Calculated properties

Task: estimate the HSE06 result for Ni8Mg (I4/mmm).
Answer: volume 12 Å³/atom